Simulation summary

hexagonal ditungsten trinitride
functional: DFT-r2SCAN
ρ: 11.80 g cm⁻³
E_hull (compound itself excluded from the hull): 376 meV/atom
E_coh: 6.25 eV per atom
density of states at the Fermi level: 0.37 per eV per atom

chalcopyrite BeSnAs2
functional: DFT-r2SCAN
ρ: 5.18 g cm⁻³
E_hull (compound itself excluded from the hull): -73 meV/atom
E_coh: 3.45 eV per atom

Nb2SbO6F (Imma)
functional: DFT-r2SCAN
ρ: 4.97 g cm⁻³
E_hull (compound itself excluded from the hull): 180 meV/atom
E_coh: 5.75 eV per atom

NbRh (P4/mmm)
functional: DFT-r2SCAN
ρ: 10.40 g cm⁻³
E_hull (compound itself excluded from the hull): 0 meV/atom
E_coh: 6.39 eV per atom
density of states at the Fermi level: 0.79 per eV per atom

KNbS2 (P6_3/mmc)
functional: DFT-r2SCAN
ρ: 4.04 g cm⁻³
E_hull (compound itself excluded from the hull): -5 meV/atom
E_coh: 4.69 eV per atom

Ca2Cd3Sn6 (Cmcm)
functional: DFT-r2SCAN
ρ: 6.24 g cm⁻³
E_hull (compound itself excluded from the hull): 47 meV/atom
E_coh: 2.71 eV per atom
density of states at the Fermi level: 0.22 per eV per atom

LuMnPb2 (Pbam)
functional: DFT-r2SCAN
ρ: 11.16 g cm⁻³
E_hull (compound itself excluded from the hull): 40 meV/atom
E_coh: 3.52 eV per atom
density of states at the Fermi level: 0.48 per eV per atom

CaSi7P10 (P1)
functional: DFT-r2SCAN
ρ: 2.49 g cm⁻³
E_hull (compound itself excluded from the hull): 22 meV/atom
E_coh: 4.11 eV per atom